Simulation summary

We ran r2SCAN+rVV10 on C4H12N6O3 (P-1) and found that its formation energy from the elements is -0.29 eV/atom.
We ran r2SCAN on Li2Mn3PuS6 (C2/m) and found that its formation energy from the elements is -1.40 eV/atom.